Computed values

Task: estimate the optB88-vdW result for Li4Sc3InTe8 (C2/m).
Answer: formation enthalpy -1.05 eV/atom

Q: What does PET-OMat-S (machine-learned potential) give for VRu (Imma)?
A: The formation enthalpy is -0.21 eV/atom.

Q: What does MACE-MPA-0 (machine-learned potential) give for Ca4HfZr3S12 (Pm)?
A: The formation enthalpy is -1.74 eV/atom.

Q: What does LAK give for Mg3Sc2O6 (R3m) (remark: doubtful: it includes the strain energy of another functional's geometry)?
A: The formation enthalpy is -3.31 eV/atom.

Q: What does N12 give for FeSn4 (P4/mcc)?
A: The formation enthalpy is -0.16 eV/atom.

Task: estimate the DFT (PBEsol) result for Ti3SiC (Cmcm).
Answer: formation enthalpy -0.88 eV/atom

Task: estimate the SG4 result for AuGe4P2 (C2/m).
Answer: formation enthalpy 0.01 eV/atom

Task: estimate the PET-OMAD-S (machine-learned potential) result for WCuAl (Imma).
Answer: formation enthalpy -0.08 eV/atom

Task: estimate the DFT (PBEsol) result for Ca3NiVO6 (R-3c) (remark: doubtful).
Answer: formation enthalpy -2.52 eV/atom

Task: estimate the PET-OMat-S (machine-learned potential) result for FeCo4Ni4 (I4/mmm).
Answer: formation enthalpy -0.02 eV/atom

Q: What does DFT (PBEsol) give for NiCu2 (Cmcm)?
A: The formation enthalpy is 0.02 eV/atom.

Task: estimate the BEEF-vdW result for Hf7Te (Fm-3m).
Answer: formation enthalpy -0.06 eV/atom

Task: estimate the revTPSS result for HfMnRhNi (F-43m).
Answer: formation enthalpy -0.41 eV/atom

Q: What does TM give for In3Al2P3Sb2 (Imm2)?
A: The formation enthalpy is -0.14 eV/atom.

Task: estimate the DFT (PBEsol) result for Ni5Ag3In4 (P3m1).
Answer: formation enthalpy 0.01 eV/atom

Task: estimate the hybrid DFT (HSE06) result for MgHfCu4 (F-43m) (remark: doubtful: it includes the strain energy of another functional's geometry).
Answer: formation enthalpy -0.09 eV/atom

Q: What does rVV10 give for C24H15F6O8PSe8 (P-1)?
A: The formation enthalpy is -0.43 eV/atom.

Q: What does PET-OMat-S (machine-learned potential) give for VTaCS2 (P3m1) (remark: doubtful: it includes the strain energy of another functional's geometry)?
A: The formation enthalpy is -0.85 eV/atom.

Q: What does OFR2 give for NiAg6 (R-3m) (remark: doubtful: it includes the strain energy of another functional's geometry)?
A: The formation enthalpy is 0.15 eV/atom.

Q: What does optB88-vdW give for Ni8Si (I4/mmm) (remark: doubtful: it includes the strain energy of another functional's geometry)?
A: The formation enthalpy is -0.15 eV/atom.

Task: estimate the SCAN+rVV10 result for Sr3RuFe2Se9 (P-3m1) (remark: doubtful: it includes the strain energy of another functional's geometry).
Answer: formation enthalpy -0.77 eV/atom

Task: estimate the hybrid DFT (HSE06) result for V3Ni2 (C2/c).
Answer: formation enthalpy 0.03 eV/atom

Q: What does vdW-DF2 give for SrCrF6 (R-3m)?
A: The formation enthalpy is -3.35 eV/atom.

Task: estimate the hybrid DFT (HSE06) result for Zr2WNb2C5 (R-3m).
Answer: formation enthalpy -0.67 eV/atom